DFT results

Q: What does r2SCAN+rVV10 give for the (121) surface of Ni8GaAs2 (Immm) (no spin)?
A: The γ_surf is 2.00 J m-2.

Task: estimate the r2SCAN meta-GGA result for a (010)-oriented surface of clinoenstatite (MgSiO3) (P2_1/c).
Answer: γ_surf 1.21 J m-2

Q: What does r2SCAN meta-GGA give for the (211) surface of A15 Nb3Sn (Pm-3n)?
A: The γ_surf is 1.97 J m-2.

Task: estimate the r2SCAN meta-GGA result for a (211)-oriented surface of Zn4Ir2Ac (P4_2/mnm).
Answer: γ_surf 1.20 J m-2

Q: What does r2SCAN+U+rVV10 give for a (10-3)-oriented surface of Ni5Na4O10 (P-1)?
A: The γ_surf is 0.90 J m-2.

Task: estimate the r2SCAN+rVV10 result for a (010)-oriented surface of CdCu2SiTe3S (Cm).
Answer: γ_surf 0.62 J m-2

Q: What does r2SCAN+rVV10 give for a (0001)-oriented surface of ZnPd4 (R-3m)?
A: The γ_surf is 1.70 J m-2.

Q: What does r2SCAN+U give for a (100)-oriented surface of Ca3CuNi4S8O32 (P-1)?
A: The γ_surf is 0.48 J m-2.

Q: What does r2SCAN meta-GGA give for a (10-11)-oriented surface of GaI3O9 (P6_3) (remark: may be polar)?
A: The γ_surf is 0.70 J m-2.

Q: What does r2SCAN+rVV10 give for the (0001) surface of La4Pt3Te (P63/mmc)?
A: The γ_surf is 1.04 J m-2.

Q: What does r2SCAN meta-GGA give for a (130)-oriented surface of Mn3SiC (Cmcm)?
A: The γ_surf is 1.51 J m-2.

Q: What does r2SCAN meta-GGA give for a (110)-oriented surface of Ga16Pd7Zr6 (Fm-3m)?
A: The γ_surf is 1.25 J m-2.